According to HSE06 hybrid DFT, orthorhombic CuPdPtSe4 in Imma has a calculated band gap of 0.00 eV.